At the r2SCAN level, layered LiMoO2 in R-3m shows a mean density of states in a window of roughly ±0.2 eV centred on EF of 0.238 states/eV per atom and an avg. Fermi velocity vF of 6.727 10⁵ m/s.

According to HSE06, MgIn8 in I4/mmm (remark: doubtful) has a mean density of states in a window of roughly ±0.2 eV centred on EF of 0.357 states/eV per atom.

At the MS0 level, Zr2VC3 in I4/mmm (cell parameters taken from Zr2TiC3) shows a mean density of states in a window of roughly ±0.2 eV centred on EF of 0.374 states/eV per atom.

According to PBEsol, La2PdCuGe2 in P-6m2 (+0.8% uniaxial strain along [1-100]) has a mean density of states in a window of roughly ±0.2 eV centred on EF of 0.678 states/eV per atom, a strain energy per atom of 0.493 meV atom⁻¹ and a uniaxial tensile stress (negative in compression) of 0.790 GPa.

At the PBEsol level, TaAl in P213 shows a mean density of states in a window of roughly ±0.2 eV centred on EF of 0.815 states/eV per atom.

According to HSE06, Ca2Ni3 in P-3m1 has a mean density of states in a window of roughly ±0.2 eV centred on EF of 0.587 states/eV per atom, a GH of 20.78 GPa, an aggregate Young's modulus Y (VRH) of 53.47 GPa, an elastic modulus C11 of 123.2 GPa, an elastic modulus C12 of 48.95 GPa and an elastic modulus C13 of 6.37 GPa.

According to HSE06, SmSb2O4Br in P4/mmm has a mean density of states in a window of roughly ±0.2 eV centred on EF of 0.298 states/eV per atom, a degree of spin polarisation around EF of 97.97 % and a largest on-site spin moment of 4.971 μ_B.

At the r2SCAN level, ordered AlSb0.75As0.25 in R-3m (under 3 GPa pressure) shows a mean density of states in a window of roughly ±0.2 eV centred on EF of 0.379 states/eV per atom.